Within HSE06 on r²SCAN geometries, a Ga atom (neighbours O at 1.82, 1.83 and 1.87 Å; H at 1.62 Å; nearest metal Ga at 3.05 Å; 1.62 Å from the defect) at an O vacancy holding one H (charge -1; as H on metal; the missing O was bonded to 1 In, 1 Ga and 1 Zn; nearest metals Ga at 1.8 Å, Zn at 1.9 Å, In at 2.6 Å, Ga at 2.8 Å and Ga at 3.4 Å) in InGaZnO4 in a low-density amorphous state at 5.53 g/cm³ (remark: such values missed their lab check; a learned potential made the glass; metals trap two of the electrons, and in HSE06 such forms are almost never as stable as charge +1) is found to have a quadrupole coupling C_Q of ⁷¹Ga of 11.2 MHz and a field-gradient asymmetry η of 0.40.